First-principles data

compound & symmetry & system & theory & result \\
\hline
Al3N2P & I-4m2 & - & HSE06 & computed E$_{g}$^dir 1.454 eV; polycrystalline shear modulus in the Voigt-Reuss-Hill approximation 81.80 GPa; Hill Young's modulus E$_{H}$ 208.5 GPa; elastic constant C$_{11}$ 296.1 GPa; elastic constant C$_{12}$ 59.52 GPa; elastic constant C$_{13}$ 126.8 GPa \\
TiGeTe & P4/nmm & on the lattice of HfGeTe & PBEsol+DMFT & largest lasting magnetic moment of any d shell in the paramagnetic regime 0.087 μ_B; instantaneous d-shell moment (maximum over sites) 1.621 μ_B; quasiparticle mass enhancement 1.142 \\